DFT results

ScZrCu₂ in P4/mmm / GGA-PBEsol / density of states within about 0.2 eV of the Fermi energy: 1.092 states/eV per atom / mean Fermi velocity ⟨vF⟩: 2.743 10⁵ m/s
δ-tungsten mononitride in P6̄m2, (112̄0) facet, film thickness 7.1 Å / GGA-PBE / density of states within about 0.2 eV of the Fermi energy: 0.602 states/eV per atom
Ti₂CO in R3̄m / GGA-PBEsol / density of states within about 0.2 eV of the Fermi energy: 0.413 states/eV per atom / polycrystalline shear modulus in the Voigt-Reuss-Hill approximation: 147.4 GPa / Hill-averaged Young's modulus: 367.9 GPa / second-order elastic constant C11: 444.5 GPa / second-order elastic constant C12: 147.8 GPa / second-order elastic constant C13: 148.7 GPa
InCu₃O₂ in R3̄m / BLYP / density of states within about 0.2 eV of the Fermi energy: 0.070 states/eV per atom